Calculated properties

At the HLE17 level, triclinic NbMo2TiC4 [No. 2] shows an average DOS within approximately ±0.4 eV of the Fermi level of 0.358 states/eV per atom.
According to HSE06, substitutional silver on the gold site in orthorhombic Zn4AuRh3 [No. 47] (1 in every 4 substituted) has an average DOS within approximately ±0.4 eV of the Fermi level of 0.239 states/eV per atom.
According to r2SCAN, a neutral vacant oxygen site (3-fold site) in hexagonal Bi3Ca5O12 [No. 189] (cell size N_atoms = 40) has an average DOS within approximately ±0.4 eV of the Fermi level of 0.107 states/eV per atom.
According to TM, a neutral carbon interstitial in tetragonal AgZr4Hf [No. 123] (cell size N_atoms = 24) has an average DOS within approximately ±0.4 eV of the Fermi level of 1.000 states/eV per atom.
At the BLYP level, a neutral gallium antisite on the zinc site (site 3 of 3) in tetragonal ordered LaZn2Ga0.5Al1.5 [No. 115] (cell size N_atoms = 30) shows an average DOS within approximately ±0.4 eV of the Fermi level of 0.308 states/eV per atom.
At the PBEsol level, Sn substituting for Ru in RuCuO4 [Pnc2] (1 in 4) (remark: doubtful: a missing or small moment may come from starting with too little spin, or none) shows an average DOS within approximately ±0.4 eV of the Fermi level of 0.585 states/eV per atom.
According to MS-B86bl, Ta substituting for Hf (site 1 of 3) in Hf5N4 [R-3m] (1 in 20) (remark: doubtful: the average over energy may be far from the value at the Fermi level itself, and can even change the other way) has an average DOS within approximately ±0.4 eV of the Fermi level of 0.409 states/eV per atom.
At the vdW-DF-C09 level, tetragonal Pt8Rh [No. 139] shows an average DOS within approximately ±0.4 eV of the Fermi level of 1.592 states/eV per atom.
According to rVV10, trigonal TaGa16Te15 [No. 156] has an average DOS within approximately ±0.4 eV of the Fermi level of 0.228 states/eV per atom.
According to PBEsol, substitutional boron on the carbon site in monoclinic Ge3SiC [No. 12] (1 in every 6 substituted) has an average DOS within approximately ±0.4 eV of the Fermi level of 0.127 states/eV per atom.
At the r2SCAN level, substitutional magnesium on the platinum site (next to 2 Cu and 10 Pt) in cubic CuPt7 [No. 225] (1 in every 28 substituted) shows an average DOS within approximately ±0.4 eV of the Fermi level of 1.047 states/eV per atom.
According to optB88-vdW, a neutral vacant germanium site in orthorhombic Ti5GeSi2 [No. 40] (cell size N_atoms = 32) has an average DOS within approximately ±0.4 eV of the Fermi level of 0.853 states/eV per atom.
According to BEEF-vdW, a neutral vacant gold site (site 4 of 5) in tetragonal Zn3AgAu12 [No. 123] (cell size N_atoms = 32) has an average DOS within approximately ±0.4 eV of the Fermi level of 0.286 states/eV per atom.
According to PBEsol, Ta5Pt [Cmmm] has an average DOS within approximately ±0.4 eV of the Fermi level of 0.817 states/eV per atom.
At the AM05 level, monoclinic ordered Mg0.5Zn1.5Rh [No. 11] shows an average DOS within approximately ±0.4 eV of the Fermi level of 0.385 states/eV per atom.
According to rev-vdW-DF2, tetragonal Sn2CuPt9 [No. 123] has an average DOS within approximately ±0.4 eV of the Fermi level of 0.758 states/eV per atom.